First-principles data

compound & space group & theory & result & expt. \\
\hline
monoclinic As$_{2}$Cl$_{2}$F$_{6}$ & P2$_{1}$/m, monoclinic & r2SCAN+D4 & net moment 0.0 μB/atom & - \\
hexagonal ordered Na$_{0.75}$Li$_{0.25}$O & P$\bar{6}$m2, hexagonal & HSE06 & theoretical least direct gap 3.79 eV & - \\
CaMnGa & P4/nmm & r²SCAN & density 4.04 g/cm³; energy above competing phases 4 meV/atom; cohesive energy 3.07 eV/atom; states at Fermi level 0.36 per eV per atom & - \\
RbTaS3 & P63mc & r²SCAN & density 4.49 g/cm³; energy above competing phases 23 meV/atom; cohesive energy 4.83 eV/atom & - \\
Rb3Pt2Sc3S10 & C2/m & r2SCAN+rVV10 & net moment 0.0 μB/atom & - \\
rhombohedral intermetallic RbPd$_{3}$Tl & R$\bar{3}$m, rhombohedral & r²SCAN & volume 31 Å³/atom & - \\
tetragonal intermetallic RhCu$_{2}$ & I4/mmm, tetragonal & r²SCAN & density 10.29 g/cm³; energy above competing phases 65 meV/atom; cohesive energy 4.35 eV/atom; states at Fermi level 0.80 per eV per atom & - \\
CaSi(BO3)2 & Ibam & PBE & energy of formation -2.7 eV/atom & - \\
LaN & Pmmn & r2SCAN+rVV10 & density 6.86 g/cm³; cohesive energy 6.10 eV/atom & LaN (Fm-3m): cohesive energy = 6.26 eV per atom; LaN (cubic, Fm-3m): density = 6.73 g/cm³ (298 K) \\
LuRu2 & Fd-3m & r²SCAN & energy of formation -0.4 eV/atom & - \\
triclinic Mn$_{9}$O$_{8}$Cl$_{2}$ & P1, triclinic & r²SCAN & energy of formation -1.8 eV/atom & - \\
tetragonal manganese platinum germanide (MnPt$_{3}$Ge) & P4/nmm, tetragonal & PBE & largest atomic moment 3.64 μB; magnetisation 0.00 T; size of the spin polarisation at Fermi level 0.0 %; lead of parallel spins over the best other order -229 meV per magnetic atom & - \\
tetragonal lutetium silver selenide (LuAgSe$_{2}$) & P$\bar{4}$2$_{1}$m, tetragonal & r2SCAN+D4 & volume 23 Å³/atom & - \\
L12 ScAl$_{3}$ & Pm$\bar{3}$m, cubic & r²SCAN & density 3.06 g/cm³; cohesive energy 4.18 eV/atom; states at Fermi level 0.30 per eV per atom & density = 3.032 g/cm³ (X-ray density) \\
trigonal barium nickel oxide (BaNi$_{3}$O$_{6}$) & P$\bar{3}$1m, trigonal & r2SCAN+U & volume 13 Å³/atom & - \\
monoclinic NaEuBO$_{3}$ & C2/m, monoclinic & PBEsol with Hubbard-I f levels & theoretical gap in the Hubbard-I limit, where it is zero or a 4f level sets it 2.6 eV & - \\